According to r2SCAN, ScTi4Co3Pd12 in R3m has a lowest optical vibration at Γ of 69 cm⁻¹ and a highest vibration at Γ, without the longitudinal shift of 271 cm⁻¹.